When Fe1 Ni9 Ti2 (space group P4/mmm, No. 123) is calculated with HISS, the electronic density of states near the Fermi level (within about 0.4 eV) is 0.221 states/eV per atom, the spin polarisation near the Fermi level is -0.42 % and the highest spin moment of any atom is 3.624 μ_B.
We ran DFT-LDA on Bi2 Sb2 Se3 Te3 (space group P2/m, No. 10) and found that its E_f is -0.20 eV per atom.
We ran DFT (PBEsol) on Hf8NiAu3 (space group P4/mmm) and found that its E_f is -0.43 eV per atom.
We ran PET-OMat-S (machine-learned potential) on Ag3 Mn3 Te8 V1 (space group R3̄m, No. 166) and found that its K_0 is 46 GPa.
When Al1 As1 In1 Sb1 (space group Pmc2₁, No. 26) (constrained to the InAlPSb lattice) is calculated with DFT (PBEsol), the VRH shear modulus G is 26.42 GPa, the modulus of elasticity (Hill average) is 70.37 GPa, the ν (Hill average) is 0.332, the polycrystalline longitudinal sound velocity is 4.480 km s⁻¹ and the transverse acoustic velocity v_T in polycrystalline form is 2.246 km s⁻¹.
We ran HSE06+D3(BJ) on Bi1 Lu1 O1 S2 (space group P4/nmm, No. 129) (constrained to the CeOBiS₂ lattice) and found that its calculated bandgap energy is 1.15 eV.
When Fe4Ni3Pt2 (space group Imm2) is calculated with MACE-MPA-0 (machine-learned potential), the volume per atom is 12.7 Å^3/atom.
When Al2 As3 In2 Sb1 (space group P3m1, No. 156) is calculated with MACE-MPA-0 (machine-learned potential), the E_f is -0.26 eV per atom.
When ZnSiSbP (space group I212121) is calculated with vdW-DF3-opt2, the calculated E_g^dir is 0.405 eV.
We ran HSE06 hybrid DFT on Pd2 Sc3 Sn4 (space group P6̄, No. 174) and found that its electronic density of states near the Fermi level (within about 0.2 eV) is 0.523 states/eV per atom.
When neptunium dihydride (NpH₂) (space group Fm3̄m, No. 225) (+2.4% (001) biaxial strain, out-of-plane dimension fixed) is calculated with r²SCAN+SOC (remark: not the ground state), the net magnetization is 1.18 μ_B/atom.
We ran PET-OMat-S (machine-learned potential) on Co3 Fe3 Mn1 Pt1 (space group P4mm, No. 99) (-3% (001) biaxial strain, out-of-plane dimension fixed) (remark: not the ground state) and found that its strain energy per atom is 17.67 meV per atom and its mean biaxial stress (tension positive) is -5.154 GPa.
When F6 Ir1 Zn1 (space group R3̄, No. 148) is calculated with r2SCAN meta-GGA, the volume per atom is 12.4 Å^3/atom.
When MoTiCSi (space group R3m) (at 6 GPa) is calculated with DFT (PBEsol), the calculated bandgap energy is 0.00 eV.
When Cr1 H6 Mg1 (space group R3̄, No. 148) is calculated with OFR2, the net magnetization is 0.28 μ_B/atom.
When Cs2 Li2 Ni1 Pd1 Se4 (space group Pmm2, No. 25) is calculated with HSE06 hybrid DFT, the E_f is -0.88 eV per atom.